When the gas-phase dissociative electron attachment e⁻ + TiCp2Me2 → TiCp2Me⁻ + CH3 is calculated with PBE0-D3(BJ)//ωB97X-D3(BJ) (remark: not checked against measurements), the thermodynamic threshold (T = 0 K) is 1.28 eV. When the gas-phase dissociative ionization e⁻ + BMeI2 → BMeI + I⁺ + 2 e⁻ is calculated with CCSD(T)//ωB97X-D3(BJ) (remark: not checked against measurements), the thermodynamic threshold (T = 0 K) is 13.70 eV. We ran ωB97M-V//ωB97X-D3(BJ) on the gas-phase electron-impact dissociative ionization e + HfBr2 → HfBr⁺ + Br + 2e (remark: not checked against measurements; spin-contaminated) and found that its thermodynamic threshold (T = 0 K) is 11.45 eV. When the gas-phase dissociative ionization e⁻ + Ni(CO)3(CNMe) → Ni(CO)3⁺ + CNMe + 2 e⁻ (CNMe: methyl isocyanide) is calculated with PBE0-D3(BJ)//ωB97X-D3(BJ) (remark: not checked against measurements; the double hybrid and the other functionals disagree), the thermodynamic threshold (T = 0 K) is 9.12 eV. When the gas-phase ion-pair dissociation e⁻ + SiCl2I2 → SiCl2I⁺ + I⁻ + e⁻ is calculated with PBE0-D3(BJ)//ωB97X-D3(BJ) (remark: not checked against measurements), the thermodynamic threshold (T = 0 K) is 7.67 eV. When the gas-phase ion-pair formation e⁻ + AlCl(OH)2 → Al(OH)2⁺ + Cl⁻ + e⁻ is calculated with B2GP-PLYP-D3(BJ)//ωB97X-D3(BJ) (remark: not checked against measurements; a structure keeps a stray imaginary mode), the thermodynamic threshold (T = 0 K) is 8.76 eV. We ran r2SCAN-D4//ωB97X-D3(BJ) on the gas-phase ion-pair formation e⁻ + CI4 → CI3⁺ + I⁻ + e⁻ (remark: not checked against measurements) and found that its thermodynamic threshold (T = 0 K) is 5.76 eV. We ran r2SCAN-D4//ωB97X-D3(BJ) on dissociative electron ionisation of an isolated AsBr2 molecule giving neutral AsBr, Br⁺ and 2 outgoing electrons (remark: not checked against measurements) and found that its thermodynamic threshold (T = 0 K) is 14.52 eV. We ran PBE0-D3(BJ)//ωB97X-D3(BJ) on the gas-phase ion-pair formation e⁻ + Si2Br6 → SiBr3SiBr2⁺ + Br⁻ + e⁻ (parent molecule: hexabromodisilane) (remark: not checked against measurements) and found that its thermodynamic threshold (T = 0 K) is 7.84 eV. We ran CCSD(T)//ωB97X-D3(BJ) on the H-loss channel forming COF2⁻ in DEA to gaseous CHF2O (parent molecule: difluoromethoxy radical) (remark: not checked against measurements) and found that its thermodynamic threshold (T = 0 K) is 0.17 eV. We ran r2SCAN-D4//ωB97X-D3(BJ) on the gas-phase electron-impact dissociative ionization SiF3(O2CH) + e⁻ → O2CH⁺ (rearranged) + SiF3 + 2e⁻ (remark: not checked against measurements) and found that its thermodynamic threshold (T = 0 K) is 12.79 eV. When the gas-phase dissociative ionization e⁻ + InF3(SMe2) → InF3 + Me2S⁺ + 2 e⁻ is calculated with B2GP-PLYP-D3(BJ)//ωB97X-D3(BJ) (remark: not checked against measurements), the thermodynamic threshold (T = 0 K) is 9.90 eV.